Computed values

[HSE06-D3(BJ)//r2SCAN+rVV10] α-cristobalite SiO2(101) with 4.9 single silanols per nm², reaction O-AlMe(OiPr)* + H → O-Al(OiPr)* + CH4 (ligand's removal by a hydrogen atom; following O-H* + AlMe2(OiPr) → O-AlMe(OiPr)* + CH4; the grafted Al is bonded to one O and one OH of the surface), 1.63 nm² cell (remark: not checked against measurements): activation energy from the adsorbed state = 0.81 eV, transition state energy with respect to the isolated reactants = 0.84 eV, ΔE‡_rev (adsorbed products) = 1.88 eV, overall reaction barrier, maximum energy rise from any state to a subsequent state, including product desorption = 0.84 eV